First-principles data

SnRu8Zr4Ge3 (Pm-3m) / PET-OMat-S (machine-learned potential) (remark: without LO-TO splitting) / maximum zone-center phonon frequency (no LO-TO splitting): 280 cm⁻¹
Hf3ScBi2As2 (P3m1) / HSEsol / theoretical band gap: 0.00 eV
Sn4GeSi3 (P3m1) / MACE-MPA-0 (machine-learned potential) / compression modulus: 54 GPa
PbIn2Ca (P4/mmm) / HLE17 / DOS within ~0.2 eV of EF: 0.475 states/eV per atom / mean Fermi velocity ⟨vF⟩: 7.296 10⁵ m/s
Hf2Ca2S3O3 (Fmm2) / PBE0 / theoretical minimum direct band gap: 3.312 eV
Zn5Cu4 (I4/mmm), -1% biaxial strain parallel to (001) / vdW-DF-C09 / DOS within ~0.2 eV of EF: 0.212 states/eV per atom
MnFe (Cmmm) / PBEsol (remark: doubtful) / DOS within ~0.2 eV of EF: 0.976 states/eV per atom / maximum spin magnetic moment on a single atom: 1.423 μ_B
NbCoNi (Cmcm) / MACE-MPA-0 (machine-learned potential) (remark: without LO-TO splitting) / maximum zone-center phonon frequency (no LO-TO splitting): 275 cm⁻¹